DFT results

Crystal & Space group & Functional & Result \\
\hline
In$_{4}$NP$_{2}$Sb & P3m1, trigonal & PBEsol & stiffness matrix element C33 123.8 GPa; stiffness matrix element C44 20.95 GPa; Poisson's ratio (Hill) 0.336; empirical-model Hv 3.542 GPa; polycrystalline P-wave velocity 4.149 km s⁻¹; shear sound speed (polycrystalline) 2.062 km s⁻¹ \\
CdAgBi & P6$_{3}$mc, hexagonal & PBEsol & stiffness matrix element C33 73.63 GPa; stiffness matrix element C44 13.69 GPa; Poisson's ratio (Hill) 0.440 \\
NaSbF6 & R-3 & PBEsol & stiffness matrix element C33 21.28 GPa; stiffness matrix element C44 13.92 GPa; Poisson's ratio (Hill) 0.075; polycrystalline P-wave velocity 2.185 km s⁻¹; shear sound speed (polycrystalline) 1.481 km s⁻¹; θ$_{D}$ from elastic constants 190.4 K \\
CaTlO6Cl & P312 & LDA & stiffness matrix element C33 118.3 GPa; stiffness matrix element C44 32.20 GPa; Poisson's ratio (Hill) 0.336; polycrystalline P-wave velocity 5.199 km s⁻¹; shear sound speed (polycrystalline) 2.586 km s⁻¹; θ$_{D}$ from elastic constants 373.9 K \\
BaRhIrSi2 & I-4m2 & PBEsol & stiffness matrix element C33 68.46 GPa; stiffness matrix element C44 62.37 GPa; free-carrier plasma energy averaged over all directions 3.380 eV; unscreened plasma energy in the basal plane 2.847 eV; orientationally averaged ρλ figure of merit 27.05 10⁻¹⁶ Ω m²; basal-plane ρλ 33.28 10⁻¹⁶ Ω m² \\
CsLiTe & P$\bar{6}$m2, hexagonal & PBEsol+D3(BJ) & stiffness matrix element C33 36.92 GPa; stiffness matrix element C44 14.29 GPa; Poisson's ratio (Hill) 0.240; polycrystalline P-wave velocity 3.044 km s⁻¹; shear sound speed (polycrystalline) 1.779 km s⁻¹; θ$_{D}$ from elastic constants 181.4 K \\
In$_{4}$BP$_{5}$ & I$\bar{4}$m2, tetragonal & PBEsol & stiffness matrix element C33 122.2 GPa; stiffness matrix element C44 42.60 GPa; Poisson's ratio (Hill) 0.304; empirical-model Hv 5.186 GPa; polycrystalline P-wave velocity 5.106 km s⁻¹; shear sound speed (polycrystalline) 2.709 km s⁻¹ \\
NbMo$_{4}$Pt$_{2}$Al & P$\bar{4}$m2, tetragonal & PBEsol & stiffness matrix element C33 421.9 GPa; stiffness matrix element C44 59.39 GPa; Poisson's ratio (Hill) 0.346; polycrystalline P-wave velocity 5.520 km s⁻¹; shear sound speed (polycrystalline) 2.677 km s⁻¹; θ$_{D}$ from elastic constants 359.9 K \\
KLi$_{2}$As & R3m, rhombohedral & PBEsol & stiffness matrix element C33 41.76 GPa; stiffness matrix element C44 2.69 GPa; Poisson's ratio (Hill) 0.267 \\
Sc4AlGaN2 & P-6m2 & PBEsol & stiffness matrix element C33 227.5 GPa; stiffness matrix element C44 75.70 GPa; Poisson's ratio (Hill) 0.216; polycrystalline P-wave velocity 7.373 km s⁻¹; shear sound speed (polycrystalline) 4.436 km s⁻¹; θ$_{D}$ from elastic constants 584.5 K \\
LiCuInGaTe$_{4}$ & I$\bar{4}$, tetragonal & PBEsol & stiffness matrix element C33 57.15 GPa; stiffness matrix element C44 19.35 GPa; maximum phonon frequency at Γ (simulation cell) 373.0 cm⁻¹; excess enthalpy over a mechanical mixture of I$\bar{4}$ Cu$_{2}$InGaTe$_{4}$ and I$\bar{4}$ Li$_{2}$InGaTe$_{4}$ 9.141 meV per atom; Poisson's ratio (Hill) 0.316; polycrystalline P-wave velocity 3.347 km s⁻¹ \\
ordered Hf$_{0.5}$Zr$_{0.5}$S$_{1.5}$Te$_{0.5}$ & P3m1, trigonal & rVV10 & stiffness matrix element C33 43.34 GPa; stiffness matrix element C44 9.87 GPa; Poisson's ratio (Hill) 0.248 \\
HfAu & P4/nmm, tetragonal & PBEsol & stiffness matrix element C33 228.6 GPa; stiffness matrix element C44 92.11 GPa; Poisson's ratio (Hill) 0.308; polycrystalline P-wave velocity 3.894 km s⁻¹; shear sound speed (polycrystalline) 2.052 km s⁻¹; θ$_{D}$ from elastic constants 257.1 K \\
La$_{4}$Ga$_{2}$O & I4/mmm, tetragonal & PBEsol & stiffness matrix element C33 75.73 GPa; stiffness matrix element C44 9.06 GPa; Poisson's ratio (Hill) 0.354; polycrystalline P-wave velocity 3.705 km s⁻¹; shear sound speed (polycrystalline) 1.761 km s⁻¹; θ$_{D}$ from elastic constants 197.9 K \\
Co$_{3}$InAl$_{2}$ & P4/mmm, tetragonal & PBEsol & stiffness matrix element C33 253.6 GPa; stiffness matrix element C44 121.8 GPa; Poisson's ratio (Hill) 0.262; polycrystalline P-wave velocity 6.343 km s⁻¹; shear sound speed (polycrystalline) 3.604 km s⁻¹; θ$_{D}$ from elastic constants 516.0 K \\
AgCs$_{2}$GaF$_{6}$ & P$\bar{3}$m1, trigonal & PBEsol & stiffness matrix element C33 61.96 GPa; stiffness matrix element C44 2.66 GPa; Poisson's ratio (Hill) 0.290 \\